First-principles data

According to PBEsol, the (100) surface of β-PbO2 in P42/mnm (12.5 Å film) has a γ_surf of 0.8 J m⁻².

At the r²SCAN level, the (11-20) surface of CoPtNi2Si5 in P3m1 (3.7 Å film) shows a γ_surf of 1.4 J m⁻².

According to r2SCAN+SOC, the (001) facet of Pd₅V₄ in I4/mmm (3.7 Å thin film) (remark: doubtful: it includes the strain energy of another functional's geometry) has a γ_surf of 1.9 J m⁻².

At the r²SCAN level, the (110) facet of MoNiTi₄ in P4/mmm (8.7 Å thin film) shows a γ_surf of 1.9 J m⁻².

According to LDA, the (100) facet of CsLiPbSe₂ in C2/m (7.6 Å thin film) (remark: doubtful: it includes the strain energy of another functional's geometry) has a γ_surf of 0.1 J m⁻².

At the SOGGA level, the (010) surface of Hf2ZrIn3 in Cmmm (6.6 Å film) (remark: doubtful: it includes the strain energy of another functional's geometry) shows a γ_surf of 1.7 J m⁻².

According to PBEsol, the (100) facet of NbRu₂Ta₂W in Cmmm (8.9 Å thin film) has a γ_surf of 2.8 J m⁻².

According to r²SCAN, the (100) surface of RhNi4 in I4/m (8.4 Å film) has a γ_surf of 2.6 J m⁻².

At the WC level, the (010) surface of BaAuBiSe3 in P21/m (8.5 Å film) (remark: doubtful: it includes the strain energy of another functional's geometry) shows a γ_surf of 0.5 J m⁻².

According to HSE06, the (10-10) facet of Ga₂RuSc₆ in P-62m (13.2 Å thin film) (remark: doubtful: it includes the strain energy of another functional's geometry) has a γ_surf of 1.4 J m⁻².

According to LDA, the (101) facet of BaFe₂O₆Sr₂ in I4/mmm (7.6 Å thin film) (remark: not the ground state; doubtful: it includes the strain energy of another functional's geometry) has a γ_surf of 1.1 J m⁻².

According to PBEsol, the (11-20) facet of AuC₂Cr₄Ge in P-6m2 (5.8 Å thin film) has a γ_surf of 2.5 J m⁻².

According to PET-OMat-S (machine-learned potential), the (10-10) facet of AlAs₆In₅ in P31m (19.1 Å thin film) has a γ_surf of 0.4 J m⁻².

According to LDA, the (010) facet of LaSb₆Y₅ in C2/m (13.1 Å thin film) (remark: doubtful: it includes the strain energy of another functional's geometry) has a γ_surf of 1.3 J m⁻².

According to MACE-MPA-0+D3(BJ) (machine-learned potential), the (11-20) facet of SeZn in R3m (4.0 Å thin film) has a γ_surf of 0.5 J m⁻². When SeZn (F-43m) is measured, the surface energy is 0.6 J/m² ((110) face, fracture energy, fracture experiments).

According to optB86b-vdW, the (11-20) facet of AsCuGeS in R3m (9.6 Å thin film) (remark: doubtful: it includes the strain energy of another functional's geometry) has a γ_surf of 0.7 J m⁻².

According to r2SCAN+D3(BJ), the (001) facet of Rh₆Ti₅V in Immm (6.0 Å thin film) has a γ_surf of 2.8 J m⁻².

According to r²SCAN, the (11-20) surface of CaIn2 in P63/mmc (4.9 Å film) has a γ_surf of 0.8 J m⁻².

At the r²SCAN level, the (110) facet of AgCu₉ in P4/mmm (7.3 Å thin film) shows a γ_surf of 1.6 J m⁻².

According to EAM (force field), the (100) surface of Ta4Mo in I4/m (18.2 Å film) has a γ_surf of 2.4 J m⁻².

At the HSEsol level, the (110) facet of Ag₂Al₈Cu₃ in Cmmm (13.7 Å thin film) (remark: doubtful: it includes the strain energy of another functional's geometry) shows a γ_surf of 1.2 J m⁻².

According to HISS+SOC, the (010) facet of CdTe in Pbca (4.6 Å thin film) (remark: doubtful: it includes the strain energy of another functional's geometry) has a γ_surf of 0.2 J m⁻².

According to optB86b-vdW, the (001) facet of AgBa₂O₄ in I4/mmm (6.4 Å thin film) (remark: doubtful: it includes the strain energy of another functional's geometry) has a γ_surf of 0.6 J m⁻².

At the TM level, the (010) facet of Br₅ClLa₄ in C2/m (4.0 Å thin film) (remark: doubtful: it includes the strain energy of another functional's geometry) shows a γ_surf of 0.6 J m⁻².

At the PBEsol level, the (10-11) facet of Mo₃N₂ in R-3m (4.9 Å thin film) shows a γ_surf of 2.6 J m⁻².

At the HSE06 level, the (100) facet of CaCo₂NSi₂ in I4/mmm (7.4 Å thin film) (remark: doubtful: it includes the strain energy of another functional's geometry) shows a γ_surf of 1.8 J m⁻².

At the PET-OMat-S (machine-learned potential) level, the (100) facet of Ca₃Hf₂N₆Ta in C2/m (20.8 Å thin film) shows a γ_surf of 0.9 J m⁻².

At the HISS level, the (110) facet of Cu₂NiPd₃ in P4/mmm (4.1 Å thin film) (remark: doubtful: it includes the strain energy of another functional's geometry) shows a γ_surf of 1.3 J m⁻².

At the WC level, the (001) surface of Rh4Ni in Immm (6.6 Å film) (remark: doubtful: it includes the strain energy of another functional's geometry) shows a γ_surf of 2.8 J m⁻².

According to PBEsol, the (10-10) facet of Mg₂SeTe in R-3m (10.4 Å thin film) has a γ_surf of 0.8 J m⁻².

According to PBEsol+SOC, the (100) surface of CoPtCu in I4mm (4.0 Å film) has a γ_surf of 2.3 J m⁻².

According to HSE06, the (11-20) surface of Pt2PdSi4 in R-3m (9.6 Å film) (remark: doubtful: it includes the strain energy of another functional's geometry) has a γ_surf of 1.3 J m⁻².